First-principles data

At the DFT-PBEsol level, Mn2CoAu (P4/mmm) (remark: not the ground state) shows an a-axis lattice constant of 2.955 Å, a length of lattice vector c of 6.186 Å, a ρ_calc of 11.24 g/cm³, an average nearest-neighbour interatomic distance of 2.549 Å and a shortest nearest-neighbor distance of 2.493 Å.